First-principles data

Q: What does r2SCAN+rVV10 give for CdC4N2H4Cl2 (space group C2/m)?
A: The mean onsite force constant of the cadmium atoms is 105 N/m, the mean onsite force constant of the carbon atoms is 821 N/m, the mean onsite force constant of the nitrogen atoms is 632 N/m, the mean onsite force constant of the hydrogen atoms is 232 N/m and the mean onsite force constant of the chlorine atoms is 57 N/m.

Q: What does r2SCAN+rVV10 give for monoclinic PSe (space group P2₁/c)?
A: The mean onsite force constant of the phosphorus atoms is 187 N/m and the mean onsite force constant of the selenium atoms is 130 N/m.